r2SCAN+rVV10, averaged at 300 K predicts that Cr2S3 (#167) has an avg. mh* of 0.92 mₑ.
r2SCAN meta-GGA predicts that GeI4Li2 (#74) has a magnetic moment per atom of 0.00 μ_B/atom.
r2SCAN meta-GGA gives F6K3Tl (#201) a ρ_calc of 3.84 g/cm^3, an energy relative to competing phases of 23 meV/atom and an energy of cohesion of 3.63 eV/atom.
a calculation of effective masses (r2SCAN on HSE06's structure, without spin-orbit coupling) gives calcite-type AlBO3 a lowest hole effective mass in any crystal direction of 1.68 mₑ, an effective hole mass mh* along the direction of largest mass of 2.42 mₑ, an energy separation to the next band at the valence band maximum of 0.00 eV, a minimum energy separation to the next conduction band for states near the CBM of 0.73 eV and a smallest separation ΔE_min to the next band for near-edge hole states of 0.00 eV.
r2SCAN+rVV10 predicts that ClSc (#166) has a ρ_calc of 2.92 g/cm^3, an energy relative to competing phases of -5 meV/atom, an energy of cohesion of 4.50 eV/atom and an electronic DOS g(EF) of 0.63 per eV per atom.
HSE06 hybrid DFT gives S2SeZn3 (#31) a theoretical bandgap energy of 2.64 eV.
r2SCAN meta-GGA gives KScTe4Zn2 (#12) a ρ_calc of 4.67 g/cm^3, an energy relative to competing phases of 50 meV/atom and an energy of cohesion of 3.09 eV/atom.
r2SCAN+rVV10 gives ClFHg2I2 (#8) a ρ_calc of 6.36 g/cm^3, an energy relative to competing phases of 59 meV/atom and an energy of cohesion of 1.83 eV/atom.